Within PBEsol, ScIn2GaO6 (R3) (-1% uniaxial strain along [1-100]) is found to have a lattice constant c of 14.24 angstrom, a density of 6.314 g/cm3, an average nearest-neighbor distance ⟨d_NN⟩ of 2.024 angstrom, a shortest Sc–X distance (X in the first shell) of 2.042 angstrom, a longest center-to-vertex distance in the Sc coordination polyhedron of 2.183 angstrom and a mean transverse strain ε_trans of 0.340 %.
Pb2SbVO6 (#38) was studied in PBE (remark: doubtful), where its lattice constant c equals 8.123 angstrom.
10H-ZnS (P63mc) (+1.6% biaxial strain in the (10-10) plane) was studied in PBEsol, where its lattice constant c equals 31.45 angstrom, its density equals 4.129 g/cm3, its average nearest-neighbor distance ⟨d_NN⟩ equals 2.327 angstrom, its shortest Zn–X distance (X in the first shell) equals 2.326 angstrom, its longest center-to-vertex distance in the Zn coordination polyhedron equals 2.346 angstrom and its perpendicular strain ε_⊥ along the (10-10) normal equals -1.287 %. Experiment gives unstrained ZnS (phase not stated) a density of 4.1 g/cm³ (Ag-activated, small amount). Experiment gives unstrained ZnS (wurtzite 10H, P63mc) a = 3.824, c = 31.2 Å.
Within PBEsol, w-boron nitride (#186) (+1.5% (10-10) biaxial strain) is found to have a lattice constant c of 4.268 angstrom, a density of 3.409 g/cm3, an average nearest-neighbor distance ⟨d_NN⟩ of 1.561 angstrom, a shortest N–X distance (X in the first shell) of 1.561 angstrom, a longest center-to-vertex distance in the N coordination polyhedron of 1.599 angstrom and a perpendicular strain ε_⊥ along the (10-10) normal of -0.307 %. Experiment gives unstrained BN (wurtzite (B4), P63mc) a = 2.55, c = 4.215 Å (X-ray powder diffraction). Experiment gives unstrained BN (wurtzite, P63mc) a density of 3.48 g/cm³ (300 K).
Within PBEsol, the mercury zinc sulfide HgZnS2 (#156) (-0.5% (10-10) biaxial strain) is found to have a lattice constant c of 6.546 angstrom, a density of 6.201 g/cm3, an average nearest-neighbor distance ⟨d_NN⟩ of 2.373 angstrom, a shortest Hg–X distance (X in the first shell) of 2.502 angstrom, a longest center-to-vertex distance in the Hg coordination polyhedron of 2.514 angstrom and a perpendicular strain ε_⊥ along the (10-10) normal of 0.542 %.
Within PBEsol, intermetallic GaAl (#166) (-2% (0001) biaxial strain) (remark: doubtful: the k-mesh, or the interpolation on it, may be too coarse) is found to have a lattice constant c of 14.29 angstrom, a density of 4.696 g/cm3, an average nearest-neighbor distance ⟨d_NN⟩ of 2.879 angstrom, a shortest Al–X distance (X in the first shell) of 2.879 angstrom, a longest center-to-vertex distance in the Al coordination polyhedron of 2.905 angstrom and a perpendicular strain ε_⊥ along the (0001) normal of 5.066 %.
Within PBE, the titanium tantalum oxide TiTaO4 (#119) (uniaxially strained by +1% along [100]) is found to have a lattice constant c of 9.874 angstrom, a density of 6.364 g/cm3, an average nearest-neighbor distance ⟨d_NN⟩ of 1.997 angstrom, a shortest O–X distance (X in the first shell) of 1.984 angstrom, a longest center-to-vertex distance in the O coordination polyhedron of 2.116 angstrom and a mean transverse strain ε_trans of -0.457 %.
Within PBEsol, GaIn3N2As2 (#115) (-2% (100) biaxial strain) is found to have a lattice constant c of 21.52 angstrom, a density of 6.300 g/cm3, an average nearest-neighbor distance ⟨d_NN⟩ of 2.254 angstrom, a shortest N–X distance (X in the first shell) of 2.077 angstrom, a longest center-to-vertex distance in the N coordination polyhedron of 2.223 angstrom and a perpendicular strain ε_⊥ along the (100) normal of 2.208 %.
Within PBE, the strontium zirconium niobium oxide Sr2ZrNbO6 (#87) (+2.4% (100) biaxial strain) is found to have a lattice constant c of 8.485 angstrom, a density of 5.343 g/cm3, an average nearest-neighbor distance ⟨d_NN⟩ of 2.183 angstrom, a shortest O–X distance (X in the first shell) of 2.035 angstrom, a longest center-to-vertex distance in the O coordination polyhedron of 2.158 angstrom and a perpendicular strain ε_⊥ along the (100) normal of -1.937 %.
intermetallic IrPt (#166) (+1.5% (10-10) biaxial strain) was studied in r2SCAN, where its lattice constant c equals 13.59 angstrom, its density equals 21.40 g/cm3, its average nearest-neighbor distance ⟨d_NN⟩ equals 2.749 angstrom, its shortest Ir–X distance (X in the first shell) equals 2.749 angstrom, its longest center-to-vertex distance in the Ir coordination polyhedron equals 2.808 angstrom and its perpendicular strain ε_⊥ along the (10-10) normal equals -1.394 %.
Within PBEsol, the magnesium yttrium germanide MgY2Ge2 (#127) (-1.5% (100) biaxial strain) is found to have a lattice constant c of 4.126 angstrom, a density of 5.414 g/cm3, an average nearest-neighbor distance ⟨d_NN⟩ of 2.721 angstrom, a shortest Mg–X distance (X in the first shell) of 2.812 angstrom, a longest center-to-vertex distance in the Mg coordination polyhedron of 2.888 angstrom and a perpendicular strain ε_⊥ along the (100) normal of 1.100 %.
intermetallic TiTaCo6 (#123) (uniaxially strained by +2% along [100]) was studied in PBEsol, where its lattice constant c equals 7.052 angstrom, its density equals 10.69 g/cm3, its average nearest-neighbor distance ⟨d_NN⟩ equals 2.485 angstrom, its shortest Co–X distance (X in the first shell) equals 2.474 angstrom, its longest center-to-vertex distance in the Co coordination polyhedron equals 2.553 angstrom and its mean transverse strain ε_trans equals -0.668 %.
the yttrium scandium aluminum nitride YSc2AlN4 (#139) (uniaxially strained by +2% along [100]) was studied in PBEsol, where its lattice constant c equals 8.740 angstrom, its density equals 4.693 g/cm3, its average nearest-neighbor distance ⟨d_NN⟩ equals 2.130 angstrom, its shortest Sc–X distance (X in the first shell) equals 2.180 angstrom, its longest center-to-vertex distance in the Sc coordination polyhedron equals 2.336 angstrom and its mean transverse strain ε_trans equals -0.389 %.
β-quartz silicon dioxide (+2.4% (10-10) biaxial strain) was studied in PBEsol, where its lattice constant c equals 5.722 angstrom, its density equals 2.321 g/cm3, its average nearest-neighbor distance ⟨d_NN⟩ equals 1.633 angstrom, its shortest Si–X distance (X in the first shell) equals 1.631 angstrom, its longest center-to-vertex distance in the Si coordination polyhedron equals 1.641 angstrom and its perpendicular strain ε_⊥ along the (10-10) normal equals -2.546 %. As measured, unstrained SiO2 (β-quartz, P6222) has a = 5.01, c = 5.446 Å and a density of 2533 kg/m³, or 2.533 g/cm³ (high-temperature phase).
the hafnium zirconium nitride HfZr2N3 (#139) (-2% (100) biaxial strain) was studied in PBEsol, where its lattice constant c equals 13.34 angstrom, its density equals 9.827 g/cm3, its average nearest-neighbor distance ⟨d_NN⟩ equals 2.212 angstrom, its shortest N–X distance (X in the first shell) equals 2.182 angstrom, its longest center-to-vertex distance in the N coordination polyhedron equals 2.261 angstrom and its perpendicular strain ε_⊥ along the (100) normal equals 1.437 %.
Ag (R-3m) (+1.5% uniaxial strain along [1-100]) was studied in r2SCAN, where its lattice constant c equals 21.50 angstrom, its density equals 10.29 g/cm3, its average nearest-neighbor distance ⟨d_NN⟩ equals 2.870 angstrom, its shortest Ag–X distance (X in the first shell) equals 2.870 angstrom, its longest center-to-vertex distance in the Ag coordination polyhedron equals 2.922 angstrom and its mean transverse strain ε_trans equals -0.516 %. Experiment gives unstrained Ag (Fm-3m) a density of 10.5 g/cm³ (bulk).
Within LDA, ZrMo2N3 (P6322) (+2.4% biaxial strain in the (11-20) plane) is found to have a lattice constant c of 5.841 angstrom, a density of 8.476 g/cm3, an average nearest-neighbor distance ⟨d_NN⟩ of 2.176 angstrom, a shortest Mo–X distance (X in the first shell) of 2.150 angstrom, a longest center-to-vertex distance in the Mo coordination polyhedron of 2.281 angstrom and a perpendicular strain ε_⊥ along the (11-20) normal of -2.144 %.
Zn2Cs2Cl3Br3 (#187) (+1.2% (10-10) biaxial strain) was studied in PBE, where its lattice constant c equals 6.423 angstrom, its density equals 3.793 g/cm3, its average nearest-neighbor distance ⟨d_NN⟩ equals 2.807 angstrom, its shortest Zn–X distance (X in the first shell) equals 2.497 angstrom, its longest center-to-vertex distance in the Zn coordination polyhedron equals 2.662 angstrom and its perpendicular strain ε_⊥ along the (10-10) normal equals -0.689 %.
the manganese telluride Mn2Te3 (#167) (+0.8% (0001) biaxial strain) was studied in PBEsol (remark: doubtful), where its lattice constant c equals 17.12 angstrom and its longest center-to-vertex distance in the Te coordination polyhedron equals 2.652 angstrom.
Within PBE, CaCN2 (calcium cyanamide) (#166) (uniaxially strained by -2.4% along [11-20]) is found to have a lattice constant c of 14.94 angstrom, a density of 2.267 g/cm3, an average nearest-neighbor distance ⟨d_NN⟩ of 1.543 angstrom, a shortest C–X distance (X in the first shell) of 1.236 angstrom, a longest center-to-vertex distance in the C coordination polyhedron of 1.236 angstrom and a mean transverse strain ε_trans of 0.555 %. When unstrained CaCN2 (F5_1 type, R-3m) is measured, a = 3.68, c = 14.88 Å. When unstrained CaCN2 (hexagonal, R-3m) is measured, the density is 2.29 g/cm³ (298 K).
Hf2CN (#166) was studied in PBEsol (remark: doubtful), where its lattice constant c equals 15.79 angstrom.
AlGa3AsSb3 (#156) (+2% (10-10) biaxial strain) was studied in PBE, where its lattice constant c equals 14.48 angstrom, its density equals 4.784 g/cm3, its average nearest-neighbor distance ⟨d_NN⟩ equals 2.630 angstrom, its shortest Sb–X distance (X in the first shell) equals 2.671 angstrom, its longest center-to-vertex distance in the Sb coordination polyhedron equals 2.750 angstrom and its perpendicular strain ε_⊥ along the (10-10) normal equals -1.083 %.
the lead platinum arsenide PbPtAs2 (#160) (pressurized to 4 GPa) was studied in PBEsol (remark: doubtful), where its lattice constant c equals 21.57 angstrom.
Within PBE, Ni4GeSi3 (R3) (+3% biaxial strain in the (10-10) plane) is found to have a lattice constant c of 8.256 angstrom, a density of 6.582 g/cm3, an average nearest-neighbor distance ⟨d_NN⟩ of 2.386 angstrom, a shortest Ge–X distance (X in the first shell) of 2.471 angstrom, a longest center-to-vertex distance in the Ge coordination polyhedron of 2.568 angstrom and a perpendicular strain ε_⊥ along the (10-10) normal of -2.804 %.